Computed values

compound	case	method	remark	result
Si-doped polar orthorhombic HfO₂ (Pca2₁) with Si on 6.25% of cation sites	Hf₃₀Si₂O₆₄ SQS (one configuration), (001) film strained biaxially by -3%, collective polarization reversal, anions crossing the cation planes, Pbcm-mediated	HSE06 on r2SCAN+rVV10 geometries	-	calculated energy band gap (at the transition state) 5.65 eV
low-density amorphous InGaZnO₄ (5.24 g/cm³)	O atom (neighbours Ga at 1.91 Å (which has 4 O), Zn at 2.08 Å (5 O), In at 2.16 Å (6 O), In at 2.16 Å (5 O)), pristine structure from quench run 6	LAK ΔSCF on r2SCAN geometries	not checked against measurements; a learned potential made the glass	O 1s core-level binding energy shift relative to the O average in the defect-free film 0.07 eV
normal-density SiO₂ continuous random network generated by bond switching	one Ar atom, most stable location in one simulation box, center-to-nearest-atom distance in undisturbed glass: 3.12 Å, shortest contact: Ar···O 3.16 Å	r2SCAN on r2SCAN+rVV10 geometries	not checked against measurements; the glass is a bond-switching model	insertion energy (from the gas phase, negative when bound) -0.04 eV
pristine Ru(0001)	surface Ru atom (bonded to 9 Ru, and to Cl and Mo of the adsorbate; 0.1 Å above the adsorbate-free surface's top heavy atom) beside the adsorbed product of the step MoOCl4 → MoOCl3* + Cl*, adsorption density 0.99 nm⁻²	r2SCAN ΔSCF on r2SCAN+rVV10 geometries	its lab check passed, but had no case like this; the product may have lower forms	Ru 3d5/2 core-level binding energy (CLBE, Fermi-level reference, aligned to one measured peak) 279.78 eV; Ru 3d5/2 chemical shift referenced to the substrate's own Ru 3d5/2 line -0.21 eV; initial-state component of the Ru 3d5/2 binding energy shift with respect to the substrate line -0.14 eV; Ru 3d5/2 XPS shift due to final-state effects, measured from the substrate's own peak -0.07 eV
wurtzite CdS	gallium atom occupying a cadmium lattice site (Ga_Cd)	r2SCAN+rVV10	-	nearest-neighbour Ga–S distance, charge state +1 2.30 Å; off-centre displacement of the Ga atom at charge +1 0.01 Å
the gas-phase reaction Mg(CF3)2 → Mg(CF3) + CF3	-	PBE0-D3(BJ)	not checked against measurements	bond dissociation enthalpy at 298 K 242.8 kJ mol⁻¹; molar reaction entropy Δ_rS_m at 298 K and 1 bar 161 J/(mol K)
homogeneous gas reaction in which SiHCl₃ and SiH(CH₃)₃ swap ligands to yield SiH₂Cl₂ and SiCl(CH₃)₃	-	transition-state theory with Eckart tunneling on r2SCAN-D4//ωB97X-D3(BJ)	not checked against measurements	log10 of the bimolecular rate constant in cm³/(molecule·s) at 100 °C (high-pressure limit) -35.7; log10 of the bimolecular rate constant in cm³/(molecule·s) at 200 °C (high-pressure limit) -31.3; log10 of the bimolecular rate constant in cm³/(molecule·s) at 300 °C (high-pressure limit) -28.3; log10 of the bimolecular rate constant in cm³/(molecule·s) at 400 °C (high-pressure limit) -26.3
gas-phase reaction CuI2 → CuI + I	-	a collision-limit estimate on r2SCAN-D4//PBE0-D3(BJ)	not checked against measurements; spin-orbit coupling is treated only roughly	log₁₀ of the upper-bound high-pressure-limit rate coefficient in s⁻¹ at 200 °C -8.3; log₁₀ of the upper-bound high-pressure-limit rate coefficient in s⁻¹ at 300 °C -4.1; log₁₀ of the upper-bound high-pressure-limit rate coefficient in s⁻¹ at 400 °C -1.0
pristine Al(111)	Cl atom (in Cl3MoO; bonded to Mo, and to Al of the surface; one of 3 alike) of the adsorbed product of the step MoOCl4 → MoOCl3* + Cl*, adsorption density 0.91 nm⁻²	r2SCAN on r2SCAN+rVV10 geometries	the product may have lower forms	initial-state Bader charge of Cl (no core hole) -0.74 e; Q_Bader of Cl (final state, incl. core-hole charge) -0.11 e; screening electrons gained by the adsorbate with the core hole (Bader count, which overstates charge transfer) 0.54; spread of initial-state Cl 2p3/2 binding-energy shifts over like sites (maximum minus minimum) 0.26 eV
amorphous Ga-Zn oxide (Ga:Zn = 1:5)	Zn atom (bonded to 3 O; 2.81 Å from the defect) at an O vacancy (charge 0; the missing O was bonded to 1 Ga and 2 Zn; nearest metals Ga at 1.6 Å, Zn at 1.7 Å, Zn at 2.4 Å, Zn at 2.8 Å and Zn at 2.8 Å)	HSE06 on r2SCAN geometries	such values missed their lab check; a learned potential made the glass	⁶⁷Zn NMR quadrupolar coupling parameter C_Q 50.0 MHz
gaseous Sn(OH)4	name: tetrahydroxotin	ωB97M-V//ωB97X-D3(BJ)	-	energy of the optimised cation relative to the vertically ionised molecule -1.05 eV; change in anion energy upon geometry optimization from the neutral structure -0.89 eV
gas-phase dissociative ionization e⁻ + TaPhF4 → TaF4 + Ph⁺ + 2 e⁻	-	r2SCAN-D4//ωB97X-D3(BJ)	not checked against measurements	thermochemical threshold Eth(0 K) 11.61 eV